First-principles data

[PBEsol] α-cristobalite SiO2(101) with 4.9 single silanols per nm², band of the S-H stretch of SH bonded to Mo (one mode per cell) at the reacting site after the step O-MoCl4* + H2S → O-MoCl3(SH)* + HCl (earlier: MoCl5 binds at O-H and loses Cl as HCl), 1.6 nm² cell (remark: not checked against measurements; the product may have lower forms): infrared intensity (per cell, field normal to the surface) = 0.0 km/mol